DFT results

With HSE06, we obtain for vanadium on the Sr site in CuO3Sr2 (Immm, no. 71) (1 in 10) (remark: doubtful: it includes the strain energy of another functional's geometry) a substitution energy E_sub of -1.39 eV.

With LDA, we obtain for the (111) surface of RhPt3 (Pm-3m) (9.0 Å film) (remark: doubtful) a near-Fermi-level density of states (DOS, window half-width ≈ 0.2 eV) of 2.042 states/eV per atom.

With optPBE-vdW, we obtain for Ge substituting for O (4-fold site) in Ca2Ga2O5 (Ima2) (1 in 20) (remark: doubtful: it includes the strain energy of another functional's geometry) a substitution energy E_sub of 8.47 eV.

Calculations on Cs2Ga2P2O (C2/m) with r2SCANh yield a calculated band gap of 2.09 eV.